When CsIn(TeO3)Br2 (P-1) is calculated with HSE06 hybrid DFT, the calculated energy band gap is 4.33 eV.

We ran HSE06 hybrid DFT on (ClF2)(BF4) (Amm2) and found that its calculated energy band gap is 5.24 eV.

When MoB3As5 (P3m1) is calculated with r2SCAN meta-GGA, the calculated energy band gap is 0.51 eV.

We ran HSE06 hybrid DFT on TlBiO2 (R3m) and found that its calculated energy band gap is 0.48 eV.